First-principles data

## Mo3N2(10-11) surface (R-3c), 4.2 Å film
PBEsol results
E_surf: 2.29 J m-2

## LiO (P-6m2), neutral lithium vacancy (V(Li)) (site 2 of 2), 48-atom cell, O-rich
SevenNet-0 (machine-learned potential) results
formation enthalpy: -0.19 eV

## Sc2ZrNiAu2Al3, (010) film, about 12 Å thick ({10-10} on the underlying hexagonal axes), with Ag for the outermost Au
r2SCAN results
electronic DOS in a window of about ±0.2 eV centered on the Fermi energy: 0.707 states/eV per atom

## Sc2Rh3Ga (P-3m1), neutral rhodium vacancy (V(Rh)) (next to 3 Ga and 5 Sc), 36-atom cell, from the pure elements
r²SCAN+SOC results
remark: doubtful: it includes the strain energy of another functional's geometry
formation enthalpy: 1.91 eV

## CoCu2Al2 (I4mm)
vdW-DF2 results
magnetization M: 0.06 Bohr magnetons per atom

## BaAgSn (P4/nmm)
PBEsol+SOC results
electronic DOS in a window of about ±0.2 eV centered on the Fermi energy: 0.663 states/eV per atom
Voigt–Reuss–Hill shear modulus: 17.28 GPa
Young's modulus (Voigt–Reuss–Hill average): 44.82 GPa
elastic stiffness c11: 73.75 GPa
elastic stiffness c12: 17.54 GPa
elastic stiffness c13: 23.62 GPa

## MgF2, film, in (110) orientation,, about 10 Å thick, with H for the outermost F
PBEsol results
vertical distance between the top and bottom atoms: 9.086 Å
nearest-neighbour distance from a substitution site to the rest of the slab: 1.885 Å

## Hf2Zr3S7Se3 (Cm)
rev-vdW-DF2 results
remark: doubtful: it includes the strain energy of another functional's geometry
ΔH_f: -1.65 eV per atom

## Ga2AlSb3(10-10) surface (P6_3mc), 7.5 Å film
PBEsol results
E_surf: 0.49 J m-2

## CoPdO3 (R-3), neutral cobalt on the palladium site (Co(Pd)), 40-atom cell
PBEsol results
electronic DOS in a window of about ±0.4 eV centered on the Fermi energy: 0.681 states/eV per atom
near-E_F spin polarization: -7.84 %
total spin moment m_s of the cell: 2.549 μB
highest spin moment of any atom: 2.217 μB

## Hf6Zr2CN7 (Pmmm)
HSE06 results
electronic DOS in a window of about ±0.4 eV centered on the Fermi energy: 0.231 states/eV per atom

## AuAg5 (P-62m), palladium on the silver site (Pd(Ag)) (next to 9 Ag and 3 Au), 1 in 30
r²SCAN+SOC results
electronic DOS in a window of about ±0.4 eV centered on the Fermi energy: 0.259 states/eV per atom